Simulation summary

formula	symmetry	system	theory	remark	result	observed
Sc2O3	R-3c, No. 167	-	DFT (LDA)	doubtful: it includes the strain energy of another functional's geometry	formation energy -4.03 eV per atom	Sc2O3 (cubic, Ia-3): formation enthalpy = -1909 kJ/mol, or -3.957 eV/atom
ZnIrLaCa	Amm2, No. 38	-1.5% uniaxial strain along [001]	TM	-	density of states within about 0.2 eV of the Fermi level 0.664 states/eV per atom; mean Fermi velocity 3.602 10⁵ m/s	-